formula	space group	case	method	mobility of holes at 300 K by AMSET along the second-best axis [cm²/(V s)]	share of polar phonons in the pure crystal's scattering of holes at 300 K [%]	rate at which polar phonons scatter holes in the pure crystal at 300 K [per ps]	mobility with 10¹⁹ holes per cm³ at 300 K by AMSET [cm²/(V s)]	conductivity with 10¹⁹ holes per cm³ at 300 K by AMSET [S/cm]	peak power factor with holes at 300 K by AMSET along the best axis [μW/(cm K²)]
Rb4Au3Br	Im-3m	temperature: 300, carriers: holes, doping: 19	r²SCAN	33	100	173.6	90	144	3.3
AgGaSi2As2P2	C2	temperature: 300, carriers: holes, doping: 19	r²SCAN	203	85	12.6	89	143	74.6
CdSb2	I4122	temperature: 300, carriers: holes, doping: 19	r²SCAN	157	98	27.8	142	228	51.3